formula  symmetry  theory  Ta 5d projected DOS at the Fermi level (states/eV per Ta atom)  V 3d projected DOS at the Fermi level (states/eV per V atom)  W 5d projected DOS at the Fermi level (states/eV per W atom)
TaVW14  Cmmm  r²SCAN  0.23  0.47  0.28